## AlAs model cluster Al(OH)2(H2O)-AsH2 at the second transition state of its aluminum–arsenic bond scission by HBr in aqueous medium, 3 further explicit waters, etchant at 1 mol/L, its parts already together, direct path with no adduct; at this point: Al-Br forms and Al-As breaks
B3LYP-D4/C-PCM results
d(Al–As) for the bond to the leaving group: 2.549 Å
magnitude of the imaginary vibrational frequency: 61 1/cm
Al···Br distance for the bond being formed: 3.168 Å
angle between the forming bond and the leaving-group bond: 176 degrees